Computed values

| formula | space group | functional | volume [Å³ per atom] |
|---|---|---|---|
| SnSi3GeC5 | C2221 | PBE | 11.9 |
| TiNbRu2 | Fm-3m | PET-MAD-S 1.6 (machine-learned potential) | 15.4 |